Simulation summary

Within DFT (PBEsol), a nanosheet of In4Se3S (remark: doubtful) is found to have an E_vac − E_CBM of 4.32 eV.
Cr2WMoSr4O12 [I4/mmm] was studied in DFT-LDA (remark: not the ground state), where its ΔEf equals -2.88 eV/atom.
Within DFT (PBEsol), mercury replacing aluminum (Hg_Al) in AlGaN2 [C222] (-1.5% (110) biaxial strain ({100} of the parent cubic lattice), 1 out of 8 replaced) is found to have an a-axis lattice constant of 4.377 Å, a unit cell dimension b of 4.614 Å, a c-axis lattice parameter of 4.356 Å, a mean dopant–neighbour distance over the 4 closest atoms of 2.191 Å and a per-atom volume change ΔV/V0 of 2.230 %.
Sn2S3Se [Pmn2_1] was studied in PET-OMat-S+D3(BJ) (machine-learned potential), where its ΔEf equals -0.50 eV/atom.